Calculated properties

Ba2LuPO6 (space group Fm-3m), -0.8% biaxial strain in the (001) plane / r²SCAN+rVV10+SOC / V/N 12.4 Å3/atom